Q: What does r²SCAN give for calcium magnesium orthosilicate olivine?
A: The computed bandgap energy is 5.46 eV.

Q: What does r2SCAN+U give for Rb$_{2}$NiF$_{5}$ (space group P4/mmm)?
A: The largest atomic magnetic moment is 0.91 μB, the saturation magnetization is 0.00 T and the energy change from FM to the most stable non-FM ordering is -73 meV per magnetic atom.

Q: What does HSE06 give for cristobalite-type boron arsenate?
A: The computed smallest direct band-gap energy E$_{g}$,dir is 7.42 eV, the density is 3.56 g/cm^3 and the decomposition energy ΔE$_{d}$ (compound minus competing phases) is -78 meV atom⁻¹.
Experimentally, it has a density of 3.64 g/cm³ (tetragonal, 298 K).

Task: estimate the r2SCAN+rVV10 result for Al(N$_{3}$)Cl$_{2}$ (space group P$\bar{1}$) (remark: without LO-TO splitting).
Answer: highest optical phonon frequency at Γ 2302 cm⁻¹